First-principles data

Q: What does r2SCAN give for substitutional aluminum (Al_Zn) near the interface in an amorphous Al2O3-on-InGaZn4O7 stack, both layers amorphous (depth in a-InGaZn4O7 = 6.7 Å, relative to interface 1) (remark: one site in one model; shallow levels aren't counted)?
A: The Fermi-level-independent charge state in the band gap of amorphous InGaZn4O7 is 1 e.